Computed values

α-AlF3(01-12) at its fivefold site, reaction Al(SCH3)2* + F* → Al vacancy + AlF(SCH3)2(g) at a top Al atom (originally bonded to 5 F), 1.92 nm² cell by ωB97M-V//r²SCAN+rVV10 (remark: not checked against measurements; a state may be metastable) -> E$_{des}$(etch product) 5.17 eV
fluorinated wurtzite ZnO(10-10), with 11.9 F per nm², reaction Zn(CF3COO)2* → Zn vacancy + Zn(CF3COO)2(g) at a top Zn atom (originally bonded to 4 F and 1 O), 1.34 nm² cell by HSE06-D3(BJ)//r²SCAN+rVV10 (remark: not checked against measurements; the surface is metastable, as it has a lower form) -> E$_{des}$(etch product) 3.18 eV
Cu(111) with one atom added on the surface, reaction CuI(PMe3)* → CuI(PMe3)(g) at the added Cu atom (originally bonded to 3 Cu), periodic surface cell, 1.37 nm² in area by r²SCAN+rVV10 (remark: not checked against measurements) -> E$_{des}$(etch product) 2.56 eV
fluorinated α-Al$_2$O$_3$(0001) with 15.3 F/nm², reaction AlBr2* + F* → Al vacancy + AlFBr2(g) at a top Al atom (originally bonded to 3 O and 3 F), periodic surface cell, 1.37 nm² in area by RPBE//r²SCAN+rVV10 (remark: not checked against measurements; a state may be metastable) -> E$_{des}$(etch product) -0.79 eV
fluorinated β-Ga$_2$O$_3$(010) with 11.6 F/nm², reaction GaBr* + 2 F* → Ga vacancy + GaF2Br(g) at a top Ga atom (originally bonded to 3 F and 2 O), periodic surface cell, 1.37 nm² in area by ωB97M-V//r²SCAN+rVV10 (remark: not checked against measurements; the surface is metastable, as it has a lower form) -> E$_{des}$(etch product) 4.91 eV
F-covered monoclinic HfO$_2$($\bar{1}$11), 18.3 F atoms/nm², reaction Hf(PMe3)* + 4 F* → Hf vacancy + HfF4(PMe3)(g) at a top Hf atom (originally bonded to already come out onto the surface, 6.3 Å from its site, and has 6 F), rebuilt surface, 1.31 nm² simulation cell by rev-vdW-DF2//r²SCAN+rVV10 (remark: not checked against measurements; a state may be metastable; the surface has many rebuilt forms, and lower ones may exist; the surface is metastable, as it has a lower form) -> E$_{des}$(etch product) 2.87 eV
MgCl$_2$(10$\bar{1}$4) slab, reaction Mg(OCH3)2* → Mg vacancy + Mg(OCH3)2(g) at a top Mg atom (originally bonded to 5 Cl), periodic surface cell, 1.56 nm² in area by rev-vdW-DF2//r²SCAN+rVV10 (remark: not checked against measurements) -> E$_{des}$(etch product) 4.29 eV
HfF$_4$(100) slab, reaction Hf(CH3)3* + F* → Hf vacancy + HfF(CH3)3(g) at a top Hf atom (originally bonded to 6 F), periodic surface cell, 1.52 nm² in area by ωB97M-V//r²SCAN+rVV10 (remark: not checked against measurements) -> E$_{des}$(etch product) 2.85 eV
β-ZrF$_4$ ($\bar{1}$11) surface, reaction Zr(acac)2* + 2 F* → Zr vacancy + ZrF2(acac)2(g) at a top Zr atom (originally bonded to 6 F), periodic surface cell, 1.80 nm² in area by RPBE//r²SCAN+rVV10 (remark: not checked against measurements) -> E$_{des}$(etch product) -0.24 eV
fluorinated bixbyite In$_2$O$_3$(111) with 3.4 F/nm², reaction In(CH3)3* → In vacancy + In(CH3)3(g) at a top In atom (originally bonded to 3 O and 3 F), periodic surface cell, 1.78 nm² in area by rev-vdW-DF2//r²SCAN+rVV10 (remark: not checked against measurements; a state may be metastable) -> E$_{des}$(etch product) 1.29 eV
F-covered monoclinic ZrO$_2$($\bar{1}$11), 18.0 F atoms/nm², reaction Zr(HCOO)2* + 2 F* → Zr vacancy + ZrF2(HCOO)2(g) at a top Zr atom (originally bonded to already come out onto the surface, 6.4 Å from its site, and has 6 F), rebuilt surface, 1.33 nm² simulation cell by RPBE//r²SCAN+rVV10 (remark: not checked against measurements; includes a rearrangement of the surface; the surface has many rebuilt forms, and lower ones may exist; the surface is metastable, as it has a lower form) -> E$_{des}$(etch product) 0.22 eV
amorphous form of HfF$_4$, reaction HfCl3* + F* → Hf vacancy + HfFCl3(g) at a top Hf atom (originally bonded to 6 F), periodic surface cell, 1.39 nm² in area by rev-vdW-DF2//r²SCAN+rVV10 (remark: not checked against measurements; a state may be metastable; one site of one small amorphous model) -> E$_{des}$(etch product) 1.97 eV